WC run on TiGeO4 (Cmmm), on the lattice of SnGeO4 finished: theoretical E_g (direct) = 0.763 eV
GGA-PBEsol run on ordered Cd0.25Zn0.75S0.75Se0.25 (R3m), +3% biaxial strain in the (0001) plane, other dimensions held finished: nearest-neighbor distance averaged over all atoms = 2.415 angstrom, shortest bond length from Cd to its first coordination sphere = 2.557 angstrom, maximum distance from Cd to its first-shell neighbors = 2.604 angstrom